Simulation summary

HSE predicts that C14H12CdN4OS2 [C2/c, #15] has a computed smallest valence-to-conduction band separation at the same k-point of 4.08 eV and a computed band gap in the presence of spin-orbit coupling of 4.08 eV. r2SCAN+rVV10 predicts that Ge2SbS3 [P2_1/m, #11] (remark: metallic, and in good metals electrons carry most of the heat) has a ratio of bulk modulus to shear modulus of 1.60, a longitudinal speed of sound of 3.38 km s⁻¹, a transverse acoustic velocity of 1.97 km s⁻¹, an average sound speed v_avg of 2.19 km s⁻¹, a characteristic Debye temperature Θ of 227 K and a minimum lattice thermal conductivity κ_min of 0.50 W/m-K. r2SCAN+rVV10 shifted to the HSE06 gap gives Cs3K3CdCl8 [R-3m, #166] a long-wavelength limit of the optical refractive index n∞ of 1.57, a high-frequency dielectric constant of 2.48, a 589 nm refractive index of 1.59, an optical anisotropy Δn in the long-wavelength limit of 0.008, an optical anisotropy Δn (589 nm) of 0.009 and an Abbe number (νd) of 45. r²SCAN gives CaCu2O4 [I4_1/amd, #141] a DOS effective mass md* of the conduction band of 4.9 mₑ, a conduction band effective density of states Nc at room temperature of 2.7e+20 cm⁻³, a spacing of the two lowest CBs of 0.00 eV, a hole effective mass mh* of 3.2 mₑ, a density-of-states mass md* for holes of 2.9 mₑ and a NV (300 K) of 1.3e+20 cm⁻³. r²SCAN predicts that CaIr2Ga2 [P4/nmm] has a single-crystal elastic constant C11 of 178 GPa, a single-crystal elastic constant C12 of 91.6 GPa, a single-crystal elastic constant C13 of 120 GPa, a single-crystal elastic constant C33 of 188 GPa, a single-crystal elastic constant C44 of 33.5 GPa and a single-crystal elastic constant C66 of 41.6 GPa. r2SCAN+rVV10 predicts that CaSn2Sb2 [R-3m] has a formation energy from the elements of -0.46 eV per atom. r2SCAN+rVV10 gives Rb3Sb2OCl10 [I4/mmm] a number of 4p electrons per rubidium atom in filled states of 6.0, a Rb 4p-band center vs. EF (occupied states) of -10.36 eV, a number of 5s electrons per antimony atom in filled states of 1.3, a Sb 5s-band center vs. EF (occupied states) of -9.97 eV, a number of 5p electrons per antimony atom in filled states of 1.4 and a Sb 5p-band center vs. EF (occupied states) of -5.78 eV. r2SCAN+rVV10 shifted to the HSE06 gap gives RbAuZrTe3 [P21/m] a refractive index at 589 nm in a direction 9° from the a axis of 3.20, an index of refraction along b at a wavelength of 589 nm of 3.37 and a refractive index at 589 nm for light polarized nearly perpendicular to the ab plane of 4.06. HSE gives Sn2WF8 [C2/m, #12] a computed energy band gap of 2.01 eV. r²SCAN gives Sc2AgAu4Al [R-3m, #166] a computed band gap in the presence of spin-orbit coupling of 0.00 eV. r²SCAN gives Sc3Ni2Zn9 [Immm, #71] an average Bader volume of Sc of 11.7 Å^3, an average Bader volume of Ni of 14.6 Å^3 and an average Bader volume of Zn of 16.6 Å^3. r²SCAN predicts that MgPd6Pt5 [Cmmm, #65] has a lightness in the CIE L*a*b* color space of 88, a CIELAB red-green coordinate a* of 1, a CIELAB b* of 6 and a chroma in the CIE L*a*b* colour space of 6. r²SCAN gives YAgZn3 [Cmcm, #63] a lightness in the CIE L*a*b* color space of 83, a CIELAB red-green coordinate a* of 3, a CIELAB b* of 21 and a chroma in the CIE L*a*b* colour space of 21. r2SCAN+rVV10 predicts that BPSe4 [I222, #23] has a hydrostatic pressure coefficient of the energy gap of -231 meV/GPa, a computed bandgap volume deformation potential αV of 3.04 eV, a computed direct-gap volume deformation potential aV of 2.24 eV and a bulk modulus under hydrostatic loading of 13.2 GPa. HSE gives WOF3 [P2_12_12_1, #19] a computed smallest valence-to-conduction band separation at the same k-point of 1.17 eV. r2SCAN + SOC predicts that Ba2YTaO6 [I4/m] has a spin-orbit-induced spin splitting in the valence band of 0.00 meV, a VB spin-splitting coefficient α of 0.00 eV Å, a CB split-off energy of 0.24 eV, a CB spin splitting of 0.00 meV and a conduction band spin splitting parameter αc of 0.00 eV Å. r2SCAN+U gives Co3O2F4 [P-1] a NV (300 K) of 3.1e+20 cm⁻³, a VB1–VB2 splitting in the spin channel of the VBM of 0.24 eV and a separation of the valence-band edges of the two spin channels of 0.06 eV. r2SCAN+rVV10 predicts that C3H5N2NaO4S [P2_1/c, #14] has a density-of-states mass md* for holes of 18 mₑ, a NV (300 K) of 1.9e+21 cm⁻³ and a splitting of the top two valence bands of 0.00 eV. r2SCAN+rVV10 predicts that Sn2AsSe [R-3m, #166] (remark: metallic, and in good metals electrons carry most of the heat) has a carrier thermal conductivity LσT at room temperature calculated with PBEsol of 20 W/m-K, a ratio of bulk modulus to shear modulus of 3.10, a longitudinal speed of sound of 3.77 km s⁻¹, a transverse acoustic velocity of 1.79 km s⁻¹, an average sound speed v_avg of 2.01 km s⁻¹, a characteristic Debye temperature Θ of 206 K and a minimum lattice thermal conductivity κ_min of 0.48 W/m-K. r²SCAN gives PbB12H12 [P31c, #159] an average electron effective mass of 1.40 mₑ. r²SCAN predicts that Ta4NiIr [I422, #97] has a mean atoms-in-molecules (AIM) charge on Ta of 0.78 e, a mean atoms-in-molecules (AIM) charge on Ni of -1.05 e and a mean atoms-in-molecules (AIM) charge on Ir of -2.06 e. r²SCAN predicts that TaNb4C4 [I4/m, #87] has a minimum niobium–carbon bond distance d_min of 2.12 Å and a minimum tantalum–carbon bond distance d_min of 2.20 Å. r2SCAN shifted to the HSE06 gap gives NaSr3TaS6 [R-3c, #167] a computed blueshift of the absorption onset from the bandgap of 0.02 eV, a photon energy hν at the 10 per micron onset of direct absorption of 2.36 eV, a direct-transition absorption coefficient α(589 nm) of 0.00 per μm and a maximum theoretical PV efficiency for a 0.5-micrometer-thick absorber (direct absorption only) of 18.4 %. r²SCAN predicts that BaCd(CO3)2 [R-3, #148] has a DOS effective mass md* of the conduction band of 1.7 mₑ, a conduction band effective density of states Nc at room temperature of 5.6e+19 cm⁻³, a spacing of the two lowest CBs of 1.11 eV, a hole effective mass mh* of 4.2 mₑ, a density-of-states mass md* for holes of 8.0 mₑ and a NV (300 K) of 5.7e+20 cm⁻³. r²SCAN gives Zr5NiSn3 [P6_3/mcm, #193] a volume-specific absorption cross-section σ_abs/V of a small sphere in H₂O (400–700 nm) of 14 μm²/μm³ and a volume-specific absorption cross-section σ_abs/V of a small sphere in H₂O (700–1350 nm) of 6.3 μm²/μm³. r2SCAN+rVV10 gives In3AsSe6 [P-1] a number of 5s electrons per indium atom in filled states of 1.0, an In 5s-band center vs. VBM (occupied states) of -5.92 eV, a number of 5p electrons per indium atom in filled states of 1.6, a number of 4s electrons per arsenic atom in filled states of 1.9, an As 4s-band center vs. VBM (occupied states) of -10.00 eV and a number of 4p electrons per arsenic atom in filled states of 2.7. r²SCAN predicts that Mn2Pd3In [Cmmm] has an average interband dielectric loss factor ε″ over the 800–2500 nm band of 35. r²SCAN predicts that YRh3 [P6_3/mmc, #194] has a K0 of 181 GPa. r²SCAN predicts that Pr3Tl [Pm-3m, #221] has an average Bader volume of Pr of 28.6 Å^3 and an average Bader volume of Tl of 41.4 Å^3. r²SCAN gives Cr3Rh7 [C2/m, #12] (remark: metallic, and in good metals electrons carry most of the heat) a ratio of bulk modulus to shear modulus of 1.62, a longitudinal speed of sound of 6.16 km s⁻¹, a transverse acoustic velocity of 3.59 km s⁻¹, an average sound speed v_avg of 3.98 km s⁻¹, a characteristic Debye temperature Θ of 497 K and a minimum lattice thermal conductivity κ_min of 1.3 W/m-K. r2SCAN+U gives BaMoF7 [P2_1/c, #14] a minimum molybdenum–fluorine bond distance d_min of 1.85 Å and a minimum barium–fluorine bond distance d_min of 2.44 Å. r2SCAN+rVV10 shifted to the HSE06 gap gives PbYGaCl6 [P4_2nm, #102] a photon energy hν at the 1 per micron onset of direct absorption of 4.17 eV, a computed blueshift of the absorption onset from the bandgap of 0.13 eV, a photon energy hν at the 10 per micron onset of direct absorption of 4.46 eV, a direct-transition absorption coefficient α(589 nm) of 0.00 per μm and a maximum theoretical PV efficiency for a 0.5-micrometer-thick absorber (direct absorption only) of 0.0 %.